According to B3LYP-D4/C-PCM, the intermediate of H<sub>2</sub>SO<sub>5</sub>-mediated oxidation of the Ge–Si bond of Ge(OH)<sub>3</sub>–SiH<sub>3</sub>, a cluster model of SiGe, in water (3 further explicit waters, etchant at 1 mol/L, its parts already together, multistep oxidation; at this point: with the bond broken and nothing in its place) has a length of the Ge–Si bond to the leaving group of 6.140 Å.
According to B3LYP-D4/C-PCM, the first transition state in the aqueous oxidation of the Ge-Si bond of Ge(OH)F2-SiH3 (a cluster model of SiGe) by HO2⁻ (3 further explicit waters, etchant at 1 mol/L, multistep oxidation; at this point: Ge-O forms and 2 H transfers) has a length of the Ge–Si bond to the leaving group of 2.388 Å, a magnitude of the imaginary frequency ν‡ of 294 cm⁻¹, a germanium–oxygen separation along the forming bond of 2.785 Å and a forming bond–leaving group bond angle of 72 degrees.